compound; space group; case; theory; remark; net magnetic moment [μB/atom]
Sr2MgReS6; I4/m; -; PBEsol; -; 0.0
hexagonal manganese selenide; P6_3/mmc; 4 GPa; PBEsol; not the ground state; 1.7
tetragonal FeCoGa2; P4/mmm; -3.6% axial strain along [110] at fixed cross-section; PBE; -; 0.1
monoclinic CrPtS4; P2/m; uniaxially strained by -0.75% along [001]; PBE; -; 0.4
tetragonal BaCrSb2; I4/mmm; 2 GPa; PBE; -; 0.0
trigonal CoAgGa; P3m1; ferromagnetic (0001) planes stacked antiferromagnetically; vdW-DF-cx; -; 0.0
tetragonal TbTe2; P4/nmm; -; PBEsol; -; 1.9
monoclinic KLiMnO2; C2/m; -; PBE+U; -; 0.0
antiperovskite ZnCNi3; -; keeping the MgCNi3 lattice; LDA; -; 0.0
orthorhombic RuCoNi3Al5; Amm2; uniaxially strained by -3% along [010]; PBE; -; 0.1
rhombohedral Fe3TeO6; R3; -; PBEsol; -; 0.4
PbCaRu2O6; I-42m; -; PBEsol; -; 0.2